Computed values

When tetragonal CoNi2CuN [P4/mmm, No. 123] is calculated with r²SCAN, the electrons per atom (filled shells, N 2p) is 4.3 and the band centre from the Fermi level (filled shells, N 2p) is -7.01 eV.